DFT results

wurtzite GaN, iron-indium pair (Fe_Ga–In_Ga), charge 0, spin 5/2, about Cs symmetry, nucleus: Ga with 4 N at 1.94 to 1.95 Å, 3.15 Å from the atom with the most spin, mean of 2 alike by DD-PBE0 on HSE06 geometries (remark: the isotropic part lacks core polarization) => isotropic hyperfine parameter a(⁶⁹Ga) 7.02 MHz, Ga-69 dipolar hyperfine constant A_dip (A∥ = A_iso + 2A_dip) 1.01 MHz